bare monoclinic ZrO2(-111), surface Zr atom (bonded to 6 O and H; 0.9 Å below the adsorbate-free surface's top heavy atom) beside intact adsorbed SiH2Cl2, coverage 0.75 per nm² | HSE06 ΔSCF on r2SCAN+rVV10 geometries (remark: its lab check passed, but had no case like this; its calibration, in a metal, may not carry over; at best metastable, as a reacted form is lower; less sure for a transition metal in a compound) | Zr 3d5/2 core-level binding energy (CLBE, from the surface's pre-adsorption vacuum level, aligned to one measured peak): 186.73 eV